Simulation summary

With DFT-LDA, we obtain for La<sub>3</sub>MnBr<sub>3</sub> in Pm-3m (no spin) (remark: doubtful: it includes the strain energy of another functional's geometry) an energy relative to the ferromagnetic start of -97.97 meV per Mn atom. With DFT (PBE), we obtain for Pb<sub>2</sub>STe in P3m1 a volume of 40 Å³ per atom. Calculations on TaC in P-6m2 (on the lattice of TaN) with DFT (PBE) yield a mean distance to the nearest neighbour of 2.238 Å and a mean distance from the C site to its 6 nearest neighbours of 2.238 Å. Calculations on CsRbAu<sub>2</sub> in Fm-3m with HSEsol yield a theoretical smallest direct gap of 2.017 eV. Calculations on CoNi3W8 in Pm-3m with PW91 yield a magnetic moment of 0.2 μB per atom. With SCAN, we obtain for LuDyFe4 in F-43m (+2.4% biaxial strain in the (001) plane, other dimensions held) a density of states within about 0.2 eV of the Fermi level of 0.999 states/eV per atom, a spin polarisation near the Fermi level of -39.27 % and a largest spin moment on one atom of 5.440 μB. With PBE+U, we obtain for Ba<sub>5</sub>V<sub>3</sub>Ni<sub>2</sub>O<sub>15</sub> in P-3m1 a magnetic moment of 0.1 μB per atom. With DFT (PBE), we obtain for NaNbO3 in Pm-3m (remark: doubtful: it includes the strain energy of another functional's geometry) a formation energy of -2.5 eV per atom. Experiment gives NaNbO3 (Pbcm) a formation enthalpy of -1315.9 kJ/mol (298 K). With PET-OMAD-S (machine-learned potential), we obtain for Cd<sub>4</sub>ZnTe<sub>5</sub> in Imm2 (-2% biaxial strain in the (001) plane) an energy relative to the unstrained cell of 3.670 meV/atom and a mean in-plane stress, positive in tension of -0.891 GPa. With GW (G0W0@PBEsol), we obtain for Mo<sub>4</sub>S<sub>5</sub>Se<sub>3</sub> in Pm (Pm order with 35% unlike pairs) a theoretical band gap of 1.1 eV. With DFT (PBE), we obtain for Li<sub>6</sub>GeWS<sub>8</sub> in P-42m a bulk modulus of 9 GPa. With rev-vdW-DF2, we obtain for Sn<sub>2</sub>BiSb<sub>3</sub>Te<sub>8</sub> in Cm (+1.5% biaxial strain in the (100) plane, other dimensions held) a mean distance to the nearest neighbour of 3.100 Å, a shortest distance from Te to its first shell of neighbours of 3.014 Å and a longest distance from Te to its first shell of neighbours of 3.279 Å. With HSE06@PBE, we obtain for 2H-silicon carbide (started as wurtzite) a theoretical band gap of 3.2 eV. Experiment gives it a band gap of 3.2 eV (2H). Calculations on PtCoO<sub>2</sub> delafossite (-2.25% biaxial strain in the (0001) plane, other dimensions held) with optB88-vdW yield a mean Fermi velocity of 6.100 10⁵ m/s. With PET-OMAD-S (machine-learned potential), we obtain for CdZn<sub>3</sub>S<sub>2</sub>Se<sub>2</sub> in P3m1 a formation energy of -0.7 eV per atom. Calculations on PdPt in P4/mmm (on the lattice of NiPt) with WC yield a theoretical band gap of 0.0 eV. With SevenNet-0+D3(BJ) (machine-learned potential), we obtain for Cu2InGaO4 in Pmma (+4.5% uniaxial strain along [001], other dimensions held) an energy relative to the unstrained cell of 14.87 meV/atom and a uniaxial stress, positive in tension of 8.101 GPa. With MACE-MPA-0 (machine-learned potential), we obtain for Ba<sub>6</sub>GeN<sub>2</sub>Te in P-6m2 (remark: without LO-TO splitting) a highest zone-center phonon of 346 cm⁻¹. Calculations on MgCoAu in Amm2 (at 10 GPa) with DFT (PBE) yield a magnetic moment of 0.5 μB per atom. With DFT (PBEsol), we obtain for Fe4Ni in Fmmm a volume of 11 Å³ per atom. Calculations on MgTaNbO<sub>6</sub> in P-42<sub>1</sub>m with DFT (PBEsol) yield a theoretical band gap of 2.4 eV. With DFT (PBEsol), we obtain for K<sub>2</sub>RbBiCl<sub>6</sub> in Fm-3m (at 3 GPa) a hole mass (harmonic mean over directions) of 0.699 m_e. Calculations on a 2D sheet of Sb<sub>2</sub>SeTe<sub>2</sub> with HSE06@PBE yield a theoretical band gap of 1.1 eV. With PET-OMat-S (machine-learned potential), we obtain for B1 indium nitride a shear modulus (Hill average) of 90.40 GPa, a Young's modulus (Hill average) of 225.9 GPa, an energy relative to the wurtzite structure of 217.6 meV/atom, a Poisson's ratio (Hill average) of 0.249, a longitudinal speed of sound in a polycrystal of 5.758 km/s and a transverse speed of sound in a polycrystal of 3.327 km/s. Calculations on 1T-tungsten ditelluride with MACE-MPA-0 (machine-learned potential) (remark: doubtful: it includes the strain energy of another functional's geometry) yield an energy relative to the Pmn21 structure of 184.6 meV/atom. With PBE0, we obtain for SnSi<sub>2</sub>Ge<sub>3</sub> in I-4m2 (+1.5% biaxial strain in the (001) plane, other dimensions held) a theoretical smallest direct gap of 1.411 eV. With DFT (PBE), we obtain for LuAlTa<sub>2</sub>Se<sub>8</sub> in Cm a density of 6.172 g/cm³, a mean distance to the nearest neighbour of 2.462 Å, a lattice constant a of 19.33 Å, a lattice constant b of 4.961 Å, a lattice constant c of 6.745 Å and a β of the conventional cell of 96.01 °. With DFT (r2SCAN), we obtain for a 2D sheet of WSeTe (+1.2% biaxial strain in its plane) an energy relative to the unstrained cell of 3.997 meV/atom and a mean in-plane stress, positive in tension of 1.525 N/m. With DFT (PBE), we obtain for Sr<sub>2</sub>BiNbO<sub>6</sub> in P4/mmm a density of states within about 0.2 eV of the Fermi level of 0.119 states/eV per atom. With DFT-LDA, we obtain for WMo<sub>3</sub>N<sub>4</sub> in P-3m1 a volume of 10 Å³ per atom. With SevenNet-l3i5 (machine-learned potential), we obtain for CuInHfTiO<sub>6</sub> in R3 a volume of 12 Å³ per atom. With MACE-MPA-0 (machine-learned potential), we obtain for SnGeSi<sub>2</sub>O<sub>8</sub> in P3m1 (remark: without LO-TO splitting) a highest zone-center phonon of 1159 cm⁻¹.